DFT results

Compound, Symmetry, System, Functional, Remark, Result
In3Bi3Se7S, R3m, -, v2-sregTM, -, density of states N(E) averaged over approximately EF ± 0.4 eV 0.253 states/eV per atom
FeCoPt, P6_3/mmc, at 6 gigapascals, DFT (LDA), -, density of states N(E) averaged over approximately EF ± 0.2 eV 0.672 states/eV per atom; spin polarization P close to the Fermi level -37.49 %; max. atomic spin moment ms 2.600 μ_B; mL (most magnetic element) 0.069 μ_B
GeH2Br2, C2/m, fixed GeH2Cl2 cell, hybrid DFT (HSE06), -, calculated band gap 3.19 eV
Mo3Ru3Ga2, R3m, biaxially strained by +1% in the (0001) plane, PET-MAD-S 1.6 (machine-learned potential), -, E(ε) − E(0) 3.416 meV per atom; mean in-plane stress (negative in compression) 3.857 GPa
RbSeO2F, P2_1/m, biaxially strained by +0.8% in the (001) plane, DFT (r2SCAN), doubtful, electron effective mass 1.20 m0
Mn2Cu9Sb, P4/mmm, at 4.5 gigapascals, DFT (LDA), -, density of states N(E) averaged over approximately EF ± 0.4 eV 0.580 states/eV per atom; spin polarization P close to the Fermi level -46.11 %; max. atomic spin moment ms 3.371 μ_B
SnGe5Pb2, Pmm2, -2.25% uniaxial strain along [001], MACE-MPA-0 (machine-learned potential), -, volume 28.9 Å3/atom
SnSiTe3, P-31m, biaxially strained by +1.5% in the (0001) plane, mTASK, -, density of states N(E) averaged over approximately EF ± 0.2 eV 0.372 states/eV per atom
C20H18, C2, +2.4% biaxial strain in the (001) plane, HSE06+D3, -, calculated smallest direct gap 4.157 eV; E(ε) − E(0) 0.074 meV per atom; mean in-plane stress (negative in compression) 0.220 GPa
MnRhAgSn, F-43m, -, DFT (r2SCAN), -, net magnetization 1.06 μ_B/atom
CoPt2Ni3Si6, P4mm, +0.5% [110] uniaxial strain, DFT (r2SCAN), -, calculated band gap 0.00 eV
CsLaPbF6, P31c, P3 order with 100% unlike pairs, hybrid DFT (HSE06), -, energy per atom referenced to the P3-ordered phase with 60% unlike pairs 11.00 meV per atom
Ga2Al2BAs5, P1, "P1 ordering, 53% unlike pairs", DFT-PBEsol, doubtful: it relaxed to a cell whose proportions differ from the given one's by over 8%, energy per atom referenced to the Cm-ordered phase with 58% unlike pairs 0.143 meV per atom
AsAl4B3N8, P3m1, -, N12-SX, -, calculated band gap 1.56 eV
C10H4Br4N2, Cc, at 4 GPa, rVV10, -, calculated band gap 2.75 eV
RuRh3Al4, P4/mmm, -, MACE-MPA-0 (machine-learned potential), -, compression modulus 209 GPa
BaPdSe2O6, C2/c, -, DFT (r2SCAN), -, volume 17.3 Å3/atom
MgPb3SnTe5, R3m, -, hybrid DFT (HSE06), -, calculated band gap 0.90 eV
Y4IrSe3, Cmmm, -, DFT (r2SCAN), -, E_form -1.78 eV/atom
BaPtSi, P2_13, -, DFT (r2SCAN), -, density of states N(E) averaged over approximately EF ± 0.4 eV 0.274 states/eV per atom
ScMn2In4, I4/mmm, -, hybrid DFT (HSE06), -, lowest zone-center optical phonon frequency (negative if imaginary) 49.47 cm⁻¹
InAlPAs, Pmm2, -, MACE-MPA-0 (machine-learned potential), -, lowest zone-center optical phonon frequency (negative if imaginary) 84.89 cm⁻¹
dimorphite (As4S3), -, biaxially strained by +0.5% in the (001) plane, HSE06+D3, -, calculated smallest direct gap 2.985 eV; E(ε) − E(0) 0.031 meV per atom; mean in-plane stress (negative in compression) 0.061 GPa
InGa2B2Bi5, R3m, on the lattice of InGa2B2Sb5, DFT (r2SCAN), -, calculated band gap 0.00 eV